Task: estimate the RPBE result for the (115) facet of Mn4Ni15Ga (P4/mmm) (slab: large).
Answer: adsorption energy of H2O calculated with the RPBE functional -0.22 eV, adsorption energy of NH3 calculated with the RPBE functional -0.48 eV and DFT-RPBE adsorption energy of H2O relative to that of NH3 0.253 eV

Q: What does RPBE give for the (010) facet of Ba2Ta2O7 (Cmcm)?
A: The adsorption energy of H2O calculated with the RPBE functional is -0.46 eV.